| Formula | Case | Method | Remark | Energy of the heaped or upright form less the flat-lying form [eV] |
|---|---|---|---|---|
| Fe_3/α-cristobalite SiO2(101) with 4.9 single Si–OH groups per nm² | unreacted with the surface | DFT (PBEsol) | the same calculation in r2SCAN+rVV10 missed its lab check; may include a change of the surface itself; rests on an intact structure that is metastable against reacting with the surface | -0.05 |
| 6-atom Al cluster on TiN(111) capped by 1 ML F occupying the N sites of the following layer | unreacted with the surface | DFT (PBEsol) | the same calculation in r2SCAN+rVV10 missed its lab check; rests on an intact structure that is metastable against reacting with the surface; an idealized termination | -0.92 |
| Nb_6 on β-Si3N4(10-10) (4.5 NH2 nm⁻² and 4.5 NH nm⁻²) | unreacted with the surface | r2SCAN+rVV10 | this method missed its lab check; may include a change of the surface itself; rests on an intact structure that is metastable against reacting with the surface; the flat form isn't level | -2.01 |
| a 5-atom Pd cluster on monolayer 1T-HfS2 | unreacted with the surface | rev-vdW-DF2 | the same calculation in r2SCAN+rVV10 missed its lab check | 1.13 |